monoclinic NiZr3Ge3 (C2/m, monoclinic) was studied in DFT-HSE06, where its theoretical band gap equals 0.00 eV.

monoclinic AuGeSb (C2, monoclinic) was studied in DFT-HSE06, where its theoretical band gap equals 0.00 eV.

Within DFT-HSE06, NaBaMnCl6 (C2) is found to have a theoretical band gap of 1.92 eV.

Within DFT-HSE06, SrPa2Se5 (I4/mcm) is found to have a theoretical band gap of 0.68 eV.